Computed values

1. InTiTe2 (indium titanium telluride) (P4/mmm): r2SCAN meta-GGA E_form -0.5 eV per atom
2. Nb8Ta3AlMo4 intermetallic (Pm-3m): MACE-MPA-0 (machine-learned potential) E_form -0.1 eV per atom